Calculated properties

With r²SCAN+rVV10, we obtain for rhombohedral HfNI in R-3m, #166 a modulus of rigidity of 28 GPa and a Young's modulus E of 72 GPa.
With LDA, we obtain for Hf2AlN MAX phase a modulus of rigidity of 120 GPa and a Young's modulus E of 292 GPa.
With r2SCAN, we obtain for B2 PdCu in Pm-3m a modulus of rigidity of 50 GPa and a Young's modulus E of 137 GPa.
With r²SCAN+rVV10, we obtain for hexagonal Y3AlN2 in P63/mmc, #194 a modulus of rigidity of 74 GPa and a Young's modulus E of 182 GPa.
With r2SCAN, we obtain for rhombohedral ordered Hf0.75Ti0.25C in R-3m, #166 a modulus of rigidity of 190 GPa and a Young's modulus E of 454 GPa.
Calculations on tetragonal La2ReO5 in I4/m, #87 with r2SCAN yield a modulus of rigidity of 61 GPa and a Young's modulus E of 160 GPa.
Calculations on orthorhombic Cs2Se in Pnma, #62 with r²SCAN+rVV10 yield a modulus of rigidity of 6 GPa and a Young's modulus E of 15 GPa.
Calculations on trigonal Cr2SiO8 in P-3, #147 with r²SCAN+rVV10 yield a modulus of rigidity of 31 GPa and a Young's modulus E of 72 GPa.
Calculations on CaNiRuGe2 in I-4m2 with r2SCAN yield a modulus of rigidity of 63 GPa and a Young's modulus E of 159 GPa.
With r²SCAN+rVV10, we obtain for orthorhombic PrAuZn in Pnma, #62 a modulus of rigidity of 22 GPa and a Young's modulus E of 61 GPa.
Calculations on cubic Ce3HgO in Pm-3m, #221 with r²SCAN+rVV10 yield a modulus of rigidity of 37 GPa and a Young's modulus E of 94 GPa.
Calculations on spinel Cu2GeO4 in I41/amd with r2SCAN yield a modulus of rigidity of 55 GPa and a Young's modulus E of 142 GPa.
Calculations on monoclinic In2S5 in C2/m, #12 with r²SCAN+rVV10 yield a modulus of rigidity of 13 GPa and a Young's modulus E of 32 GPa.
Calculations on tetragonal BaCu2O2 in I41/amd, #141 with r2SCAN yield a modulus of rigidity of 23 GPa and a Young's modulus E of 62 GPa.
With r2SCAN, we obtain for orthorhombic Lu2Ir3B6 in Cmmm, #65 a modulus of rigidity of 141 GPa and a Young's modulus E of 355 GPa.
Calculations on Bi3AsTe6 in R3m with r2SCAN yield a modulus of rigidity of 14 GPa and a Young's modulus E of 34 GPa.